First-principles data

When the (30-31) surface of NaAg3Ga2 (P6/mmm) is calculated with DFT-r2SCAN, the E<sub>vac</sub> − E<sub>F</sub> is 3.90 eV.
When CaAlSiH (P3m1) is calculated with DFT-HSE06, the calculated E<sub>gap</sub> is 0.89 eV.
We ran DFT-r2SCAN on spinel Ni<sub>3</sub>S<sub>4</sub> and found that its rms Fermi velocity is 3.56 10⁵ m/s, its plasma frequency for light polarized along a is 2.89 eV, its plasma frequency ω<sub>p</sub> along b is 2.89 eV and its c-axis plasma frequency is 2.89 eV.
When CuSi (Immm) is calculated with DFT-r2SCAN, the formation energy from the elements is 0.08 eV per atom.
When MgNi<sub>3</sub>O<sub>6</sub> (P-1) is calculated with DFT-r2SCAN, the bulk elastic modulus is 121 GPa.
When the (11-20) surface of Ta5N6 (P63/mcm) is calculated with DFT-PBEsol, the E<sub>vac</sub> − E<sub>F</sub> is 3.84 eV.
When MgIrF<sub>6</sub> (R-3) is calculated with DFT-r2SCAN (remark: the magnetic order is undecided), the net spin moment is 0.12 μB/atom.
We ran r²SCAN+rVV10 on a (011)-oriented surface of Pd<sub>5</sub>Ge (C2/m) and found that its specific surface energy is 1.85 J/m2.
When Sc<sub>3</sub>BO<sub>6</sub> (Cmc2<sub>1</sub>) is calculated with DFT-r2SCAN, the modulus of elasticity in shear is 85 GPa and the modulus of elasticity is 220 GPa.
We ran phonons at Γ and the response to a field (r²SCAN) on AgGaSeS (Cc) and found that its ε<sub>static</sub> as supplied to AMSET is 9.9 and its effective polar optical phonon energy ħω_po is 29 meV.
When K<sub>3</sub>AuO (Pm-3m) is calculated with DFT-r2SCAN, the crystallographic density D<sub>x</sub> is 3.85 g/cm3, the energy relative to competing phases is 12 meV per atom and the cohesive energy is 2.59 eV per atom.
When Sr<sub>2</sub>PbO<sub>4</sub> (Pbam) (temperature: 300, mass of: Pb, mass: 53.0) is calculated with Boltzmann equation in r²SCAN, with Pb's mass set to 53, the Tr(κ<sub>ph</sub>)/3 at T = 300 K from the phonon Boltzmann equation at the r2SCAN level, with one atomic species assigned a different mass is 7.18 W/(m·K), the largest eigenvalue of κ<sub>lat</sub> (r2SCAN, phonon BTE, T = 300 K, one element's mass altered) is 9.36 W/(m·K), the minimum over directions of the lattice thermal conductivity κ<sub>l</sub> at 300 K from r2SCAN Boltzmann transport with mass substitution on one element is 6.08 W/(m·K), the κ<sub>lat</sub> anisotropy ratio (max/min) at 300 K from the r2SCAN phonon BTE with mass substitution on a single element is 1.54, the orientationally averaged lattice thermal conductivity κ<sub>l</sub> at 300 K with monoisotopic elements and mass substitution on one species (Peierls–Boltzmann equation, r2SCAN) is 7.20 W/(m·K) and the mean relative phonon linewidth at 300 K (BTE, r2SCAN, one element's mass changed) is 2.43 %.